DFT results

Task: estimate the PBEsol result for Ti2N in Pnnm (in the Zr2N lattice).
Answer: e-ph coupling constant 0.660 and electron mean free path at 300 K 1.947 nm

Task: estimate the r²SCAN result for V6C3N2 in C2/m.
Answer: e-ph coupling constant 0.599 and electron mean free path at 300 K 3.302 nm

Q: What does r²SCAN give for HfZrB2 in Amm2?
A: The e-ph coupling constant is 0.425 and the electron mean free path at 300 K is 4.970 nm.

Task: estimate the r²SCAN result for IrRuCu2Al4 in Cmm2.
Answer: e-ph coupling constant 0.259 and electron mean free path at 300 K 9.849 nm

Q: What does r²SCAN give for Pt7Cu in Fm-3m?
A: The e-ph coupling constant is 0.475 and the electron mean free path at 300 K is 6.419 nm.

Task: estimate the PBEsol result for Ti3MoCo2 in Fmm2 (remark: doubtful).
Answer: e-ph coupling constant 0.807 and electron mean free path at 300 K 0.966 nm

Task: estimate the r²SCAN result for TaNbCN in Pmm2.
Answer: e-ph coupling constant 0.521 and electron mean free path at 300 K 4.160 nm

Q: What does PBEsol give for rock salt TaC in Fm-3m (+1.6% biaxial strain in (110), no Poisson relaxation)?
A: The e-ph coupling constant is 0.874 and the electron mean free path at 300 K is 3.927 nm.
As measured, unstrained TaC (Fm-3m) has an electron–phonon coupling constant of 0.62.

Q: What does r²SCAN give for HfWB2 in Amm2?
A: The e-ph coupling constant is 0.192 and the electron mean free path at 300 K is 18.67 nm.

Q: What does PBEsol give for Ti6C in Cmmm (on the lattice of Ti6O)?
A: The e-ph coupling constant is 0.402 and the electron mean free path at 300 K is 2.901 nm.

Q: What does PBEsol give for PdNiSi2 in Pmc2_1?
A: The e-ph coupling constant is 0.285 and the electron mean free path at 300 K is 10.89 nm.

Task: estimate the r²SCAN result for Ni6Cu2C in Fm-3m.
Answer: e-ph coupling constant 0.048 and electron mean free path at 300 K 31.36 nm

Q: What does r²SCAN give for ScRhAgAu in Pmmm?
A: The e-ph coupling constant is 0.082 and the electron mean free path at 300 K is 44.53 nm.

Task: estimate the r²SCAN result for VW in Amm2 (in the TiW lattice).
Answer: e-ph coupling constant 0.697 and electron mean free path at 300 K 4.117 nm

Q: What does r²SCAN give for HfTa2W3 in Amm2 (in the TiTa2W3 lattice)?
A: The e-ph coupling constant is 0.580 and the electron mean free path at 300 K is 6.482 nm.

Task: estimate the PBEsol result for Y3Al in Pm-3m.
Answer: e-ph coupling constant 0.645 and electron mean free path at 300 K 2.717 nm

Q: What does r²SCAN give for HfW2ZrSi4 in Pm (remark: doubtful)?
A: The e-ph coupling constant is 0.148 and the electron mean free path at 300 K is 15.70 nm.

Task: estimate the r²SCAN result for Ta2W3C5 in Amm2.
Answer: e-ph coupling constant 0.588 and electron mean free path at 300 K 4.005 nm

Q: What does PBEsol give for WZrSi2 in P2_1/m (in the WTiSi2 lattice)?
A: The e-ph coupling constant is 0.395 and the electron mean free path at 300 K is 5.859 nm.

Q: What does r²SCAN give for TiMoGe4 in C2/m (in the VMoGe4 lattice)?
A: The e-ph coupling constant is 0.290 and the electron mean free path at 300 K is 10.29 nm.

Task: estimate the r²SCAN result for C15 NaPt2 in Fd-3m.
Answer: e-ph coupling constant 0.284 and electron mean free path at 300 K 13.06 nm

Q: What does r²SCAN give for YTiB4 in Immm?
A: The e-ph coupling constant is 0.289 and the electron mean free path at 300 K is 11.81 nm.

Task: estimate the r²SCAN result for MgTi3N in Pm-3m.
Answer: e-ph coupling constant 0.343 and electron mean free path at 300 K 4.121 nm

Q: What does r²SCAN give for In2NAs in P3m1 (-3% biaxial strain in the (10-10) plane) (remark: doubtful)?
A: The e-ph coupling constant is 0.191 and the electron mean free path at 300 K is 15.95 nm.